InGaZnO4:La (R3m, 11.1% substitution on the Zn site, [La] = 1.4×10²¹ cm⁻³), separate Ga and Zn layers, neutral dopants (periodic supercell), pristine r2SCAN lattice, site symmetry Cs by DFT (r2SCAN) (remark: not checked against measurements; the cell's shape limits the site symmetry) => interatomic distance from La averaged over its first nearest neighbors (1NN) 2.246 angstrom, min. NN distance of La 2.201 angstrom, maximum nearest-neighbour distance of La 2.265 angstrom, off-centre displacement of lanthanum 0.12 angstrom, mean bond distance between the atom to be replaced and its first neighbours in the perfect host crystal 1.987 angstrom